Relaxed structures from a DFT study of Nb on In's site in InP (F-43m)

They can include metastable forms and reference structures, such as a clean host or a free molecule. Learned potentials proposed many of the starting structures, and made any amorphous part.

A periodic cell (In107NbP108, charge +1, net moment 1 μB), relaxed in HSE06:
216
Lattice="0 0 17.7201 0 17.7203 0 -17.7203 0 0" pbc="T T T"
In -11.801 0 0
In -5.92 0 0
In -8.86 2.956 0
In -2.957 2.96 0.023
In -5.903 5.904 0.003
In 0 5.919 0
In -14.765 8.86 0
In -8.86 8.86 0
In -2.956 8.86 0
In -11.816 11.815 0.003
In 0 11.802 0
In -14.762 14.758 0.022
In -8.86 14.765 0
Nb -17.717 17.716 0.004
P -16.319 1.44 1.402
P -1.404 16.284 1.404
P -10.335 1.478 1.477
P -4.436 1.475 1.473
P -13.301 4.424 1.476
P -7.382 4.429 1.476
P -1.478 4.442 1.477
P -16.243 7.387 1.477
P -10.339 7.38 1.476
P -4.431 7.385 1.477
P -13.289 10.335 1.477
P -7.381 10.341 1.476
P -1.477 10.334 1.477
P -16.243 13.279 1.477
P -10.338 13.292 1.476
P -4.419 13.297 1.476
P -13.285 16.246 1.473
P -7.386 16.243 1.477
In -2.949 0.026 2.949
In -11.814 2.953 2.948
In -5.907 14.767 2.948
In -14.773 17.697 2.948
In -8.86 0 2.954
In -5.912 2.957 2.959
In -0.024 2.963 2.958
In -14.768 5.912 2.952
In -8.861 5.906 2.954
In -2.961 5.915 2.96
In -11.811 8.859 2.955
In -5.909 8.862 2.954
In 0 8.86 2.956
In -14.76 11.806 2.96
In -8.86 11.815 2.954
In -2.952 11.809 2.952
In -17.699 14.759 2.958
In -11.809 14.764 2.959
P -13.311 1.478 4.409
P -7.383 1.475 4.429
P -1.473 1.474 4.436
P -16.245 4.424 4.419
P -10.34 4.427 4.428
P -4.431 4.43 4.431
P -13.291 7.382 4.43
P -7.384 7.383 4.43
P -1.477 7.385 4.431
P -16.243 10.335 4.431
P -10.336 10.338 4.43
P -4.43 10.339 4.43
P -13.289 13.29 4.431
P -7.381 13.294 4.428
P -1.476 13.297 4.42
P -16.247 16.246 4.435
P -10.338 16.246 4.429
P -4.41 16.242 4.41
In -11.823 -0.001 5.897
In -5.898 0.001 5.897
In 0 0 5.919
In -14.772 2.953 5.907
In -8.861 2.952 5.907
In -2.959 2.957 5.911
In -11.813 5.906 5.907
In -5.909 5.908 5.909
In -0.003 5.905 5.903
In -14.766 8.859 5.909
In -8.86 8.86 5.908
In -2.954 8.862 5.909
In -17.717 11.815 5.904
In -11.811 11.813 5.909
In -5.907 11.815 5.907
In -14.761 14.764 5.911
In -8.86 14.768 5.907
In -2.948 14.767 5.907
P -16.243 1.478 7.386
P -10.343 1.473 7.378
P -4.43 1.475 7.382
P -13.292 4.426 7.381
P -7.384 4.428 7.384
P -1.476 4.429 7.382
P -16.245 7.38 7.381
P -10.337 7.383 7.383
P -4.43 7.383 7.384
P -13.29 10.338 7.384
P -7.383 10.338 7.383
P -1.475 10.341 7.382
P -16.244 13.292 7.382
P -10.336 13.293 7.384
P -4.428 13.294 7.381
P -13.291 16.246 7.382
P -7.378 16.247 7.378
P -1.477 16.243 7.386
In -14.766 0 8.86
In -8.86 0 8.86
In -2.954 0 8.86
In -11.813 2.952 8.859
In -5.908 2.952 8.861
In 0 2.956 8.86
In -14.767 5.906 8.859
In -8.86 5.907 8.86
In -2.954 5.906 8.861
In -11.813 8.86 8.86
In -5.908 8.86 8.86
In 0 8.86 8.86
In -14.766 11.815 8.86
In -8.86 11.814 8.86
In -2.954 11.815 8.86
In -11.813 14.768 8.861
In -5.907 14.768 8.859
In 0 14.765 8.86
P -13.291 1.475 10.337
P -7.378 1.473 10.342
P -1.477 1.478 10.334
P -16.244 4.429 10.338
P -10.336 4.428 10.336
P -4.428 4.427 10.339
P -13.29 7.383 10.336
P -7.383 7.383 10.337
P -1.475 7.379 10.339
P -16.245 10.341 10.339
P -10.337 10.338 10.337
P -4.43 10.338 10.336
P -13.292 13.294 10.339
P -7.384 13.293 10.336
P -1.476 13.292 10.338
P -16.243 16.243 10.334
P -10.343 16.247 10.342
P -4.429 16.246 10.337
In -11.823 0.001 11.823
In -5.897 -0.001 11.823
In 0 0 11.801
In -14.761 2.957 11.808
In -8.859 2.952 11.812
In -2.949 2.954 11.813
In -17.718 5.904 11.817
In -11.811 5.908 11.811
In -5.907 5.906 11.813
In -14.766 8.862 11.811
In -8.86 8.86 11.812
In -2.955 8.858 11.811
In -11.813 11.815 11.813
In -5.909 11.813 11.811
In -0.003 11.816 11.817
In -14.772 14.767 11.813
In -8.861 14.768 11.813
In -2.959 14.764 11.809
P -16.247 1.475 13.284
P -10.338 1.475 13.29
P -4.409 1.478 13.311
P -13.289 4.43 13.289
P -7.381 4.427 13.292
P -1.476 4.422 13.302
P -16.244 7.385 13.289
P -10.336 7.383 13.29
P -4.43 7.382 13.29
P -13.291 10.339 13.29
P -7.384 10.338 13.29
P -1.477 10.336 13.289
P -16.245 13.298 13.301
P -10.339 13.294 13.292
P -4.431 13.291 13.289
P -13.311 16.242 13.31
P -7.383 16.246 13.291
P -1.474 16.247 13.285
In -14.771 0.026 14.771
In -8.86 0 14.766
In -17.698 2.96 14.763
In -11.809 2.957 14.761
In -5.907 2.954 14.771
In -14.76 5.915 14.759
In -8.86 5.906 14.766
In -2.952 5.911 14.768
In -11.811 8.862 14.766
In -5.909 8.859 14.766
In 0 8.861 14.765
In -14.769 11.809 14.768
In -8.861 11.815 14.766
In -2.961 11.806 14.76
In -11.813 14.767 14.772
In -5.911 14.764 14.761
In -0.023 14.76 14.762
In -2.948 17.696 14.772
P -13.285 1.474 16.247
P -7.386 1.478 16.243
P -16.243 4.442 16.242
P -10.339 4.429 16.244
P -4.418 4.422 16.244
P -13.289 7.385 16.243
P -7.381 7.379 16.245
P -1.477 7.387 16.243
P -16.243 10.334 16.243
P -10.339 10.341 16.245
P -4.431 10.336 16.243
P -13.3 13.296 16.244
P -7.382 13.292 16.244
P -1.477 13.279 16.243
P -10.335 16.243 16.243
P -4.436 16.247 16.247
P -1.397 1.432 16.323
P -16.316 16.284 16.316
In -14.762 2.962 17.697
In -11.817 5.905 17.717
In -5.904 11.816 17.717
In -2.958 14.759 17.697
